First-principles data

Q: What does PET-OMat-S (machine-learned potential) give for GaAlAu2Ti2 (P-4m2)?
A: The bulk modulus is 114 GPa.

Q: What does BEEF-vdW give for Zr6P3Se4S2 (C2/m)?
A: The volume is 23.2 Å³ per atom.

Q: What does SCAN give for TlRb2PO4 (Imm2) (lattice fixed to that of K2TlPO4)?
A: The theoretical band gap is 4.15 eV.

Task: estimate the GGA-PBEsol result for AlY4Sb5 (I4/m).
Answer: formation energy -0.84 eV per atom

Q: What does HSE06+D3(BJ) give for In3B3N4As2 (Amm2)?
A: The theoretical band gap is 0.00 eV.

Task: estimate the SevenNet-0 (machine-learned potential) result for ZnPb2Te3 (Immm) (remark: without LO-TO splitting).
Answer: highest zone-center phonon frequency 113 cm⁻¹

Q: What does GGA-PBEsol give for SrCaN4 (C2)?
A: The volume is 13.7 Å³ per atom.

Q: What does vdW-DF2 give for Ni2AgCuIn8 (P422)?
A: The volume is 23.9 Å³ per atom.

Task: estimate the HSE result for Cu2GeTe3 (Cc) (remark: doubtful: it includes the strain energy of another functional's geometry).
Answer: formation energy -0.19 eV per atom
When Cu2GeTe3 (phase not stated) is measured, the formation enthalpy is -92 kJ/mol (298 K, EMF).

Task: estimate the PBEsol+SOC result for C4H12Cl2CuN20 (P4nc).
Answer: net magnetic moment 0.03 μB per atom

Q: What does r2SCAN+rVV10 give for InCu2Y2 (P4/mbm)?
A: The volume is 20.8 Å³ per atom.

Q: What does HSE give for CaB4O7 (Cmcm) ((001) in-plane biaxial strain of +3.6%)?
A: The theoretical band gap is 8.39 eV.

Q: What does r²SCAN give for ZrHfMg2N4 (P2/m)?
A: The volume is 11.3 Å³ per atom.

Q: What does r²SCAN give for CaHOBr (P63mc)?
A: The theoretical band gap is 5.20 eV.

Q: What does PET-OMAD-S (machine-learned potential) give for Cd2BaP2 (P-3m1)?
A: The lowest optical phonon at the zone centre (negative if imaginary) is 67.26 cm⁻¹.

Q: What does GGA-PBEsol give for TiSi2O6 (C2) (+5.4% shear strain between [001] and [010])?
A: The hole mass (harmonic mean over directions) is 2.345 m_e, the energy relative to the unstrained cell is 2.863 meV/atom and the shear stress is 1.219 GPa.